Simulation summary

With r2SCAN, we obtain for Li2O2 in P-62m a strongest infrared line wavenumber of 284 cm⁻¹, an integrated intensity of the strongest infrared absorption band of 410 km/mol, a total infrared intensity of 1308 km/mol and a largest ω_LO among the polar modes of 686 cm⁻¹.

Calculations on MnRh2S4 in Fd-3m with r²SCAN and HSE06 yield a strongest infrared line wavenumber of 334 cm⁻¹, an integrated intensity of the strongest infrared absorption band of 310 km/mol, a total infrared intensity of 597 km/mol and a largest ω_LO among the polar modes of 346 cm⁻¹.

With r²SCAN+U+rVV10 and HSE06, we obtain for hexagonal RbMnCl3 in P63/mmc a strongest infrared line wavenumber of 250 cm⁻¹, an integrated intensity of the strongest infrared absorption band of 291 km/mol, a total infrared intensity of 823 km/mol and a largest ω_LO among the polar modes of 310 cm⁻¹.

With r²SCAN+U and HSE06, we obtain for orthorhombic perovskite KMnF3 in Pnma, orthorhombic a strongest infrared line wavenumber of 398 cm⁻¹, an integrated intensity of the strongest infrared absorption band of 185 km/mol, a total infrared intensity of 1098 km/mol and a largest ω_LO among the polar modes of 491 cm⁻¹.

Calculations on AsTeSe2 in P1 with r²SCAN+rVV10 and r²SCAN yield a strongest infrared line wavenumber of 212 cm⁻¹, an integrated intensity of the strongest infrared absorption band of 89.3 km/mol, a total infrared intensity of 274 km/mol and a largest ω_LO among the polar modes of 272 cm⁻¹.

Calculations on TaSbO5 in C2/c with r2SCAN yield a strongest infrared line wavenumber of 748 cm⁻¹, an integrated intensity of the strongest infrared absorption band of 2756 km/mol, a total infrared intensity of 8823 km/mol and a largest ω_LO among the polar modes of 985 cm⁻¹.

With r2SCAN, we obtain for Li4NH in I41/a, tetragonal a strongest infrared line wavenumber of 860 cm⁻¹, an integrated intensity of the strongest infrared absorption band of 1847 km/mol, a total infrared intensity of 5180 km/mol and a largest ω_LO among the polar modes of 977 cm⁻¹.

With r2SCAN, we obtain for NaCaSiO3(OH) in P21 a strongest infrared line wavenumber of 2546 cm⁻¹, an integrated intensity of the strongest infrared absorption band of 2479 km/mol, a total infrared intensity of 7353 km/mol and a largest ω_LO among the polar modes of 2647 cm⁻¹.

With r²SCAN and HSE06, we obtain for AgBiCu2F8 in I422, tetragonal a strongest infrared line wavenumber of 441 cm⁻¹, an integrated intensity of the strongest infrared absorption band of 860 km/mol, a total infrared intensity of 3269 km/mol and a largest ω_LO among the polar modes of 556 cm⁻¹.

With r2SCAN, we obtain for Tm2O2(CN2) in P-3m1, trigonal a strongest infrared line wavenumber of 2145 cm⁻¹, an integrated intensity of the strongest infrared absorption band of 3364 km/mol, a total infrared intensity of 7015 km/mol and a largest ω_LO among the polar modes of 2240 cm⁻¹.

Calculations on MnAl2Sb2(PO4)6 in R-3, rhombohedral with r²SCAN+U and HSE06 yield a strongest infrared line wavenumber of 1012 cm⁻¹, an integrated intensity of the strongest infrared absorption band of 8653 km/mol, a total infrared intensity of 28713 km/mol and a largest ω_LO among the polar modes of 1347 cm⁻¹.

Calculations on Pb3Zr2TiO9 in P3m1, trigonal with r2SCAN yield a strongest infrared line wavenumber of 205 cm⁻¹, an integrated intensity of the strongest infrared absorption band of 6168 km/mol, a total infrared intensity of 23193 km/mol and a largest ω_LO among the polar modes of 794 cm⁻¹.

Calculations on Ca2NbWO6 in P21/c, monoclinic with r²SCAN+U and HSE06 yield a strongest infrared line wavenumber of 543 cm⁻¹, an integrated intensity of the strongest infrared absorption band of 2020 km/mol, a total infrared intensity of 13078 km/mol and a largest ω_LO among the polar modes of 687 cm⁻¹.

With r²SCAN+rVV10 and r²SCAN, we obtain for C4H8BNaO4 in C2/c a strongest infrared line wavenumber of 1077 cm⁻¹, an integrated intensity of the strongest infrared absorption band of 1033 km/mol, a total infrared intensity of 3816 km/mol and a largest ω_LO among the polar modes of 3077 cm⁻¹.

With r2SCAN, we obtain for KInP2S7 in C2, monoclinic a strongest infrared line wavenumber of 567 cm⁻¹, an integrated intensity of the strongest infrared absorption band of 870 km/mol, a total infrared intensity of 3832 km/mol and a largest ω_LO among the polar modes of 631 cm⁻¹.

Calculations on Ca2Mo3O8 in P63mc with r²SCAN+U and HSE06 yield a strongest infrared line wavenumber of 383 cm⁻¹, an integrated intensity of the strongest infrared absorption band of 3841 km/mol, a total infrared intensity of 12007 km/mol and a largest ω_LO among the polar modes of 671 cm⁻¹.

With r2SCAN, we obtain for YScWO6 in P-31c, trigonal a strongest infrared line wavenumber of 277 cm⁻¹, an integrated intensity of the strongest infrared absorption band of 3500 km/mol, a total infrared intensity of 11875 km/mol and a largest ω_LO among the polar modes of 756 cm⁻¹.

Calculations on AgHfSi2O7 in C2, monoclinic with r²SCAN and HSE06 yield a strongest infrared line wavenumber of 869 cm⁻¹, an integrated intensity of the strongest infrared absorption band of 2255 km/mol, a total infrared intensity of 11210 km/mol and a largest ω_LO among the polar modes of 1126 cm⁻¹.

With r²SCAN+U and HSE06, we obtain for Mn3B7O13I in F-43c a strongest infrared line wavenumber of 948 cm⁻¹, an integrated intensity of the strongest infrared absorption band of 10835 km/mol, a total infrared intensity of 22466 km/mol and a largest ω_LO among the polar modes of 1223 cm⁻¹.

Calculations on NiTi(PO4)2 in R3, rhombohedral with r²SCAN+U and HSE06 yield a strongest infrared line wavenumber of 901 cm⁻¹, an integrated intensity of the strongest infrared absorption band of 1945 km/mol, a total infrared intensity of 14602 km/mol and a largest ω_LO among the polar modes of 1304 cm⁻¹.

With r2SCAN, we obtain for Cu2CdGeTe2S2 in C2, monoclinic a strongest infrared line wavenumber of 333 cm⁻¹, an integrated intensity of the strongest infrared absorption band of 339 km/mol, a total infrared intensity of 1547 km/mol and a largest ω_LO among the polar modes of 345 cm⁻¹.

With r2SCAN, we obtain for BaCaGaF7 in P2/c, monoclinic a strongest infrared line wavenumber of 295 cm⁻¹, an integrated intensity of the strongest infrared absorption band of 214 km/mol, a total infrared intensity of 2393 km/mol and a largest ω_LO among the polar modes of 581 cm⁻¹.

Calculations on MgCd3Se4 in P-43m, cubic with r²SCAN+rVV10 and r²SCAN yield a strongest infrared line wavenumber of 282 cm⁻¹, an integrated intensity of the strongest infrared absorption band of 608 km/mol, a total infrared intensity of 1480 km/mol and a largest ω_LO among the polar modes of 299 cm⁻¹.

Calculations on LuSF in R-3m with r2SCAN yield a strongest infrared line wavenumber of 187 cm⁻¹, an integrated intensity of the strongest infrared absorption band of 654 km/mol, a total infrared intensity of 1104 km/mol and a largest ω_LO among the polar modes of 355 cm⁻¹.

With r²SCAN+U and HSE06, we obtain for MgNiGeO4 in Imma, orthorhombic a strongest infrared line wavenumber of 654 cm⁻¹, an integrated intensity of the strongest infrared absorption band of 673 km/mol, a total infrared intensity of 4146 km/mol and a largest ω_LO among the polar modes of 797 cm⁻¹.

Calculations on Na4Zr2Si3O12 in R-3c, rhombohedral with r2SCAN yield a strongest infrared line wavenumber of 919 cm⁻¹, an integrated intensity of the strongest infrared absorption band of 3760 km/mol, a total infrared intensity of 18363 km/mol and a largest ω_LO among the polar modes of 1104 cm⁻¹.

Calculations on K2Pt(NO2)3Cl3 in P21/m, monoclinic with r2SCAN yield a strongest infrared line wavenumber of 1569 cm⁻¹, an integrated intensity of the strongest infrared absorption band of 1260 km/mol, a total infrared intensity of 5267 km/mol and a largest ω_LO among the polar modes of 1595 cm⁻¹.

Calculations on CsZn4(BO3)(PO4)2 in P21/m, monoclinic with r2SCAN yield a strongest infrared line wavenumber of 1091 cm⁻¹, an integrated intensity of the strongest infrared absorption band of 1914 km/mol, a total infrared intensity of 11336 km/mol and a largest ω_LO among the polar modes of 1326 cm⁻¹.

With r2SCAN, we obtain for PbGe(PO4)2 in C2/c, monoclinic a strongest infrared line wavenumber of 956 cm⁻¹, an integrated intensity of the strongest infrared absorption band of 2262 km/mol, a total infrared intensity of 9897 km/mol and a largest ω_LO among the polar modes of 1220 cm⁻¹.

With r2SCAN, we obtain for SrMg3(CO3)4 in R32, rhombohedral a strongest infrared line wavenumber of 1429 cm⁻¹, an integrated intensity of the strongest infrared absorption band of 6242 km/mol, a total infrared intensity of 14325 km/mol and a largest ω_LO among the polar modes of 1627 cm⁻¹.

Calculations on K2NaBP2 in C2/m, monoclinic with r²SCAN+rVV10 and r²SCAN yield a strongest infrared line wavenumber of 1148 cm⁻¹, an integrated intensity of the strongest infrared absorption band of 936 km/mol, a total infrared intensity of 2529 km/mol and a largest ω_LO among the polar modes of 1177 cm⁻¹.

Calculations on AgCu2AsS4 in I-42m with r2SCAN yield a strongest infrared line wavenumber of 340 cm⁻¹, an integrated intensity of the strongest infrared absorption band of 423 km/mol, a total infrared intensity of 1259 km/mol and a largest ω_LO among the polar modes of 357 cm⁻¹.